Task: estimate the r2SCAN+U+rVV10 result for the lithium calcium molybdenum chloride Li<sub>2</sub>CaMoCl<sub>8</sub> (space group P-1, triclinic).
Answer: m<sub>e</sub>* at 5° from the (100) plane normal 2.8 m_0 and electron effective mass at 4° from the b axis 11 m_0

Task: estimate the r²SCAN result for CaSeO4 (space group P21/c).
Answer: conduction-band effective mass at 16° from the c axis 0.58 m_0, conduction-band effective mass along b 0.59 m_0 and m<sub>e</sub>* at 16° from the (100) plane normal 0.74 m_0

Task: estimate the r2SCAN+rVV10 result for Pb3Bi2S6 (space group C2/m).
Answer: conduction-band effective mass along b 0.13 m_0 and electron m* (∥ a) 0.21 m_0

Task: estimate the r²SCAN result for Dy2O2Te (space group I4/mmm).
Answer: electron effective mass in the ab plane 1.2 m_0

Task: estimate the r2SCAN+rVV10 result for the bismuth copper gallium selenide BiCu<sub>2</sub>GaSe<sub>4</sub> (space group I-42m, tetragonal).
Answer: electron effective mass in the ab plane 0.43 m_0 and electron effective mass m<sub>e</sub>* along the c direction 1.6 m_0

Q: What does r2SCAN+rVV10 give for Se2IBr (space group C2/c)?
A: The conduction-band effective mass at 18° from [101] is 0.096 m_0, the conduction-band effective mass at 21° from [10−1] is 0.70 m_0 and the conduction-band effective mass along b is 3.2 m_0.

Q: What does r²SCAN give for CaZn(SO<sub>4</sub>)<sub>2</sub> (space group P-3, trigonal)?
A: The electron effective mass in the ab plane is 0.54 m_0 and the electron effective mass m<sub>e</sub>* along the c direction is 0.55 m_0.

Task: estimate the r2SCAN+rVV10 result for Ag<sub>2</sub>HgGeTe<sub>4</sub> (space group I-4, tetragonal).
Answer: electron effective mass in the ab plane 0.032 m_0 and electron effective mass m<sub>e</sub>* along the c direction 0.030 m_0

Q: What does r2SCAN+rVV10 give for C15H22N2 (space group P21)?
A: The electron m* (∥ a) is 3.8 m_0, the conduction-band effective mass along b is 13 m_0 and the electron effective mass perpendicular to the ab plane is 37 m_0.

Q: What does r2SCAN+rVV10 give for the rubidium copper chloride Rb<sub>2</sub>CuCl<sub>4</sub> (space group Cmce, orthorhombic)?
A: The electron effective mass m<sub>e</sub>* along the c direction is 1.6 m_0, the conduction-band effective mass along b is 2.2 m_0 and the electron m* (∥ a) is 7.2 m_0.

Q: What does r2SCAN+rVV10 give for the potassium lanthanum indium bromide KLaIn<sub>2</sub>Br<sub>6</sub> (space group R3, rhombohedral)?
A: The electron effective mass in the ab plane is 45 m_0.

Task: estimate the r²SCAN result for the palladium hafnium fluoride Pd<sub>2</sub>HfF<sub>8</sub> (space group C2/m, monoclinic).
Answer: electron effective mass m<sub>e</sub>* along the c direction 3.2 m_0 and conduction-band effective mass along b 12 m_0

Q: What does r2SCAN+rVV10 give for RbNaGe2As2 (space group P3m1)?
A: The electron effective mass in the ab plane is 0.23 m_0 and the electron effective mass m<sub>e</sub>* along the c direction is 0.48 m_0.

Task: estimate the r²SCAN result for the calcium lutetium bismuth oxide Ca<sub>2</sub>LuBiO<sub>6</sub> (space group P2<sub>1</sub>/c, monoclinic).
Answer: conduction-band effective mass along b 0.61 m_0, m<sub>e</sub>* (12° from c*) 0.70 m_0 and electron m* at 12° relative to the a axis 0.95 m_0

Task: estimate the r²SCAN result for the gadolinium yttrium vanadium oxide GdYV<sub>2</sub>O<sub>8</sub> (space group I-4m2, tetragonal).
Answer: electron effective mass in the ab plane 1.3 m_0 and electron effective mass m<sub>e</sub>* along the c direction 0.99 m_0

Task: estimate the r²SCAN result for Ca4MgF10 (space group I4/m).
Answer: electron effective mass in the ab plane 0.58 m_0 and electron effective mass m<sub>e</sub>* along the c direction 0.57 m_0

Task: estimate the r2SCAN+rVV10 result for the rubidium sodium copper phosphide Rb<sub>3</sub>Na<sub>2</sub>CuP<sub>2</sub> (space group P6<sub>3</sub>/mmc, hexagonal).
Answer: electron effective mass in the ab plane 0.29 m_0 and electron effective mass m<sub>e</sub>* along the c direction 0.27 m_0

Q: What does r²SCAN give for the cesium cadmium tin fluoride Cs<sub>2</sub>CdSnF<sub>6</sub> (space group P4/mmm, tetragonal)?
A: The electron effective mass in the ab plane is 0.63 m_0 and the electron effective mass m<sub>e</sub>* along the c direction is 0.40 m_0.

Task: estimate the r2SCAN+U result for the yttrium vanadium oxide YVO<sub>3</sub> (space group C2/c, monoclinic).
Answer: electron m* at 13° relative to the a axis 11 m_0, m<sub>e</sub>* (13° from c*) 18 m_0 and conduction-band effective mass along b 20 m_0

Q: What does r²SCAN give for the radium bismuth fluoride RaBi<sub>2</sub>F<sub>12</sub> (space group P1, triclinic)?
A: The conduction-band effective mass at 3° from [1−10] is 1.1 m_0, the conduction-band effective mass at 19° from [110] is 1.6 m_0 and the m<sub>e</sub>* (14° from c*) is 1.9 m_0.

Q: What does r2SCAN+rVV10 give for Cd<sub>5</sub>PoS<sub>4</sub> (space group I-4m2, tetragonal)?
A: The electron effective mass in the ab plane is 0.084 m_0 and the electron effective mass m<sub>e</sub>* along the c direction is 0.12 m_0.

Q: What does r2SCAN+rVV10 give for pentahydroborite (CaB<sub>2</sub>O(OH)<sub>6</sub>·2H<sub>2</sub>O)?
A: The conduction-band effective mass at 16° from [11−1] is 0.54 m_0, the conduction-band effective mass at 8° from [101] is 0.57 m_0 and the conduction-band effective mass at 22° from [1−10] is 0.60 m_0.

Task: estimate the r2SCAN+U result for the barium magnesium titanium fluoride BaMgTiF<sub>7</sub> (space group P2<sub>1</sub>/c, monoclinic).
Answer: conduction-band effective mass at 15° from the c axis 46 m_0

Q: What does r²SCAN give for orthorhombic CaSnO<sub>3</sub>?
A: The electron m* (∥ a) is 0.39 m_0, the conduction-band effective mass along b is 0.43 m_0 and the electron effective mass m<sub>e</sub>* along the c direction is 0.45 m_0.

Q: What does r2SCAN+U give for CoAs<sub>2</sub>O<sub>6</sub> (space group P-31m, trigonal)?
A: The electron effective mass in the ab plane is 0.34 m_0 and the electron effective mass m<sub>e</sub>* along the c direction is 0.44 m_0.

Task: estimate the r²SCAN result for Sc2PaMoO8 (space group Cmmm).
Answer: electron m* (∥ a) 6.6 m_0, conduction-band effective mass along b 8.3 m_0 and electron effective mass m<sub>e</sub>* along the c direction 11 m_0

Task: estimate the r2SCAN+rVV10 result for In<sub>2</sub>GeTe (space group I-42d, tetragonal).
Answer: electron effective mass in the ab plane 0.025 m_0 and electron effective mass m<sub>e</sub>* along the c direction 0.032 m_0

Task: estimate the r²SCAN result for the sodium copper protactinium selenide NaCuPaSe<sub>3</sub> (space group Cmcm, orthorhombic).
Answer: electron m* (∥ a) 2.6 m_0, conduction-band effective mass along b 9.7 m_0 and electron effective mass m<sub>e</sub>* along the c direction 13 m_0

Q: What does r2SCAN+rVV10 give for C6H10AuCl (space group P41)?
A: The electron effective mass in the ab plane is 4.4 m_0 and the electron effective mass m<sub>e</sub>* along the c direction is 8.5 m_0.

Task: estimate the r2SCAN+rVV10 result for C<sub>15</sub>H<sub>18</sub>O<sub>4</sub>S (space group P-1, triclinic).
Answer: electron effective mass at 7° from the b axis 15 m_0, m<sub>e</sub>* at 6° from the (100) plane normal 35 m_0 and m<sub>e</sub>* (8° from c*) 47 m_0

Q: What does r2SCAN+rVV10 give for C<sub>10</sub>H<sub>12</sub>Cl<sub>2</sub>N<sub>2</sub> (space group P2<sub>1</sub>/c, monoclinic)?
A: The conduction-band effective mass along b is 2.5 m_0 and the electron effective mass m<sub>e</sub>* along the c direction is 3.6 m_0.

Q: What does r2SCAN+rVV10 give for the sodium lanthanum uranium telluride Na<sub>3</sub>LaU<sub>2</sub>Te<sub>6</sub> (space group C2/m, monoclinic)?
A: The conduction-band effective mass along b is 0.41 m_0, the m<sub>e</sub>* (⊥ bc) is 0.46 m_0 and the electron effective mass m<sub>e</sub>* along the c direction is 0.61 m_0.